DFT results

Crystal  Symmetry  Method  Volume [Å³/atom]
rhombohedral Ir$_{4}$CeLa  R$\bar{3}$m, No. 166  r²SCAN  18.7
K2MnAs  P4/nmm  r²SCAN  39.1
tetragonal AlPt$_{5}$Sb  P4/mmm, No. 123  r²SCAN  16.4
ThNi2Al  R-3m  r²SCAN  17.5
orthorhombic RaGeF$_{4}$  Aem2, No. 39  r2SCAN+rVV10  17.1
tetragonal AlCuCrSi  P4/nmm, No. 129  r²SCAN  12.4
orthorhombic NbLiNa$_{2}$O$_{4}$  C222$_{1}$, No. 20  r²SCAN  14.3
monoclinic ordered PdSe$_{0.5}$S$_{1.5}$  Cc, No. 9  r2SCAN+rVV10  20.4